Calculated properties

r2SCAN meta-GGA run on PrPdSn (P-62m) finished: elongation of the equilibrium shape = 1, flatness of the equilibrium shape = 1.05, mean surface energy of the equilibrium shape = 1.07 J/m², formation energy of a 5 nm particle = -0.753 eV per atom, sphericity of the equilibrium shape = 0.95
HSE06 hybrid DFT run on CdAl₂O(BO₃)₂ (R32) finished: calculated band gap = 5.48 eV